FeNiB in #69 by r2SCAN meta-GGA -> net spin moment 0.82 Bohr magnetons per atom
VZn3(111) surface in #221, 6.5 Å slab by LDA (VWN) -> density of states within about 0.2 eV of the Fermi energy 1.406 states/eV per atom
TiSnS4 in #12, nanosheet, 2-layer slab by GGA-PBE (remark: doubtful) -> workfunction 6.34 eV
In4AlGa3O12 in #146 by GGA-PBE -> formation energy from the elements -1.78 eV atom⁻¹
TaW3S8 in Pmm2 by r2SCAN+D3(BJ) -> density of states within about 0.4 eV of the Fermi energy 0.237 states/eV per atom
Cu4MnCdSn2S8 in #38 by PET-OMat-S (machine-learned potential) -> atomic volume 21.1 Å^3/atom
RuCoNi in #156 by GGA-PBEsol -> lattice constant a 2.557 Å, lattice constant c 6.112 Å, density ρ 10.50 g/cm3, mean NN distance 2.481 Å, minimum interatomic distance 2.467 Å
Th3Co3SnPb2 in #38 by AM05 (remark: doubtful: it includes the strain energy of another functional's geometry) -> alloy formation enthalpy from the P-62m parent compounds ThCoSn and ThCoPb -3.514 meV atom⁻¹
wurtzite GaN in P63mc, (10-10) surface, 8.4 Å film by PBE+D3 -> ionization energy 5.51 eV; vs experiment: GaN (P63mc): ionisation energy 7.5 eV (p-type; sum of electron affinity and band gap)
SnGeSeTe in #11 by DFT-LDA (remark: doubtful) -> electron effective mass 0.18 m₀
SnGeO4 in #109, antimony incorporated on the tin sublattice (Sb_Sn), 16.7% Sb doping by DFT-LDA -> computed largest Eg near the Fermi energy 0.817 eV, computed occupied-unoccupied gap 0.000 eV
GeSiCSn in R3m, Bi substituting for Sn, 1 in 7 by PBE+D3(BJ) (remark: doubtful) -> density of states within about 0.4 eV of the Fermi energy 0.136 states/eV per atom
Mg2Si in Fm-3m by WC -> computed band gap 0.32 eV; vs experiment: band gap 0.77 eV (cubic)
Li2NbBiO6 in #148 by GGA-PBEsol -> θD from the mean sound velocity 523.3 K
Ba2TiTaO6 in P4/mmm, neutral Ba vacancy, 30-atom cell, from the pure elements by SevenNet-0 (machine-learned potential) -> energy of formation 2.55 eV
KAg2SbTe4 in I-42m by SevenNet-l3i5 (machine-learned potential) -> formation energy from the elements -0.27 eV atom⁻¹
PbCdTe2 in #166, neutral cadmium-on-lead antisite (Cd_Pb), 28-atom simulation cell by GGA-PBE (remark: doubtful) -> density of states within about 0.4 eV of the Fermi energy 0.144 states/eV per atom
InGaS2 in P-6m2 by PET-OMat-S+D3(BJ) (machine-learned potential) -> shear modulus (VRH average) 18.11 GPa, Young's modulus (Voigt–Reuss–Hill average) 45.76 GPa, C11 87.82 GPa, C12 26.76 GPa, C13 11.56 GPa, C33 40.77 GPa
InGaN2, (11-20) film, about 8 Å thick (on the ordered crystal's own axes), with Y for the outermost In by GGA-PBEsol -> electron affinity (EA) 2.10 eV
tin monophosphide in #107 by DFT-LDA (remark: doubtful: it includes the strain energy of another functional's geometry) -> formation energy from the elements -0.07 eV atom⁻¹
neighborite (sodium magnesium trifluoride), (100) surface, 8.2 Å slab by GGA-PBEsol -> ionization energy 8.07 eV
Cd2AsCl(11-20) surface in #160, 8.8 Å slab by PET-OMat-S (machine-learned potential) -> γ_surf 0.09 J/m^2
Na4Li2MnBrCl7 in #25, dopants close together by r2SCAN meta-GGA -> cell spin magnetic moment 10 μB, maximum site-projected spin moment 4.465 μB
1T-platinum disulphide by HSE06@PBE -> computed band gap 0.61 eV; vs experiment: band gap 0.95 eV
ScGaN2(11-20) surface in #156, 6.7 Å slab by r2SCAN meta-GGA -> ionization energy 4.57 eV
rutile GeO2 in P42/mnm, (100) surface, 4.4 Å film by DFT-LDA -> γ_surf 1.37 J/m^2
NbMoS3Se, chlorine incorporated on the sulfur sublattice (Cl_S) (site 1 of 3) in a sheet, 16.7% Cl doping by GGA-PBE (remark: doubtful: the average over energy may be far from the value at the Fermi level itself, and can even change the other way) -> density of states within about 0.4 eV of the Fermi energy 0.305 states/eV per atom
Sr4SeS3 in Pm-3m by GGA-PBE -> polycrystalline longitudinal sound velocity 4.811 km s⁻¹, aggregate shear-wave velocity VS 2.855 km s⁻¹, θD from the mean sound velocity 307.4 K
4H-SnS2 in P63mc, sheet, 3 layers by PBE+D3 -> ionization energy 6.79 eV; vs experiment: SnS2 (P-3m1): ionisation energy 6.54 eV
Pb5S4Se in R-3m, (11-20) surface, 8.4 Å film by GGA-PBE -> ionization energy 4.58 eV
GeSiO4 in #65, chlorine incorporated on the oxygen sublattice (Cl_O) (next to 2 Ge and 1 Si), sublattice concentration 1/16 by GGA-PBE -> computed largest Eg near the Fermi energy 1.772 eV, computed occupied-unoccupied gap 0.000 eV
Be2Zn3Se2Te3 in Cm, neutral Te-on-Se antisite (next to 4 Be), 30-atom cell, from the pure elements by WC (remark: doubtful: it includes the strain energy of another functional's geometry) -> energy of formation 0.34 eV